Simulation summary

We ran HSE06 on neutral Snᵢ in MgRu₂Sn₂ in P4/mbm, #127 (30-site supercell) and found that its density of states within about 0.4 eV of the Fermi level is 0.312 states/eV per atom. When the (110) surface of ScPt2Si in Cmcm (6.9 Å film) is calculated with r²SCAN, the surface energy is 2.03 J/m². We ran SG4 on AlGaGe₄Sb₂ in I-4, #82 and found that its volume is 25.9 Å³ per atom. When the (100) face of K₂TlPO₄ in Imm2, #44 (11.3 Å thick film) is calculated with HISS, the calculated band gap is 5.09 eV.